Simulation summary

Compound, Symmetry, Theory, Enthalpy of formation [eV atom⁻¹]
ZrPt9Ga2, P4/mmm, r2SCAN meta-GGA, -0.69
W4Ir5Zn, P4/mmm, r2SCAN meta-GGA, -0.31
Li₂SbPO₂F₆, P1, r2SCAN meta-GGA, -2.67
MnIr2Pt, P4/mmm, r2SCAN meta-GGA, -0.28